Computed values

the [Cu(H2P2O7)(H2O)5] species in an aqueous medium (octahedral, doublet, ligand bound by 1 phosphoryl O, protonated at phosphoryl O ×2; ligand, in any protonation state: pyrophosphate) was studied in B3LYP-D4/C-PCM with no outer waters, where its bond length from Cu to the ligand's phosphoryl O equals 1.972 Å, its length of the shortest Cu–OH₂ bond equals 2.035 Å and its max. copper–water bond length r(Cu–Ow) equals 2.398 Å. [Cu(C2H5O7P2)(H2O)4]⁻ in aqueous solution (distorted square pyramidal, doublet, ligand bound by 1 phosphoryl O, protonated at alcohol O and phosphoryl O; ligand, in any protonation state: 1-hydroxyethane-1,1-diphosphonate) was studied in B3LYP-D4/C-PCM with no outer waters, where its bond length from Cu to the ligand's phosphoryl O equals 1.934 Å, its length of the shortest Cu–OH₂ bond equals 2.004 Å and its max. copper–water bond length r(Cu–Ow) equals 2.273 Å.